Simulation summary

Crystal & Symmetry & Case & Functional & Mean nearest-neighbour (NN) distance of copper for a coordination number of 10 [Å] \\
\hline
In2AgCuAu8 & Pmmm & 1/1 superlattice & DFT (r2SCAN) & 2.847 \\